Calculated properties

When an As dopant on an Al site in sapphire (aluminium oxide) (charge -1, spin 1/2, about C3 symmetry, nucleus: Al with 6 O at 1.85 to 1.99 Å, 4.63 Å from the atom with the most spin, mean of 3 alike) is calculated with DD-PBE0 on HSE06 geometries (remark: the isotropic part lacks core polarization), the isotropic ²⁷Al hyperfine coupling a is 2.68 MHz and the axial ²⁷Al hyperfine coupling b (A∥ = a + 2b) is 0.39 MHz.
We ran DD-PBE0 on HSE06 geometries on the vacancy-C pair (V_{N}–C_{N}) in wurtzite aluminium nitride (charge +1, spin 1/2, about Cs symmetry, nucleus: Al with 4 N at 1.89 Å, 3.13 Å from the atom with the most spin) (remark: the isotropic part lacks core polarization) and found that its isotropic ²⁷Al hyperfine coupling a is 8.59 MHz and its axial ²⁷Al hyperfine coupling b (A∥ = a + 2b) is 0.36 MHz.